{"formula": "tetragonal Cs2KOsO6", "sg": "No. 99", "xc": "r²SCAN", "net magnetic moment μ [μB per atom]": 0.1}
{"formula": "orthorhombic NaTcO(PO4)", "sg": "No. 33", "xc": "r²SCAN", "net magnetic moment μ [μB per atom]": 0.0}